Simulation summary

compound  case  functional  remark  result
P6_3mc ZnO with a substitutional Ge_Zn concentration of 8.8×10²⁰ cm⁻³ (2.08% of Zn sites)  neutral impurities periodically arranged on sites of 3m symmetry, undoped crystal's r2SCAN cell dimensions, no spin-orbit interaction  TASK on r2SCAN geometries  not checked against measurements; the Fermi level is uncertain  Fermi level position with respect to the conduction band edge (E_F − E_c) 1.412 eV
Cl_O-doped α-Ga2O3 (R-3c) at 2.08% O-site occupancy (1.3×10^21 cm^-3)  periodic neutral impurities, r2SCAN lattice of the undoped host, spin-orbit coupling neglected  LAK on r2SCAN geometries  not checked against measurements  Fermi level position with respect to the conduction band edge (E_F − E_c) 1.248 eV
Zn2SnO4 (P4122) with W on 12.5% of the Zn sites (3.1×10²¹ cm⁻³)  periodic array of neutral dopants, site beside 6 O, at the undoped r2SCAN lattice, site symmetry 2, no spin-orbit coupling  r²SCAN  not checked against measurements  Fermi level referenced to the CBM in the charged, jellium-compensated undoped cell with as many conduction electrons 1.935 eV
crystalline InGaZnO4 (R3m) at a substitutional Ta doping level of 1.4×10²¹/cm³ (Zn-site fraction 11.1%)  periodically doped crystal, Ga and Zn segregated by layer, neutral dopants in a C_s configuration, cell held at the pristine r2SCAN size and shape, no spin-orbit interaction  LAK on r2SCAN geometries  not checked against measurements; another form is close in energy, and other methods may prefer it  Fermi level relative to the conduction band minimum in the rigid-band model of the undoped host with the same number of electrons 1.848 eV; DOS(E_F) of the pristine host under equivalent rigid-band electron doping 3.1e+21 per eV per cm³
MgZnO2:Ce (space group Pmc2₁) with Ce substituting 12.5% of Mg, [Ce_Mg] = 2.6×10²¹ cm⁻³  neutral dopants arranged periodically in an ordered alloy, fixed undoped r2SCAN cell, without spin-orbit interaction  r²SCAN  not checked against measurements; the Fermi level is uncertain  Fermi level position with respect to the conduction band edge (E_F − E_c) 1.395 eV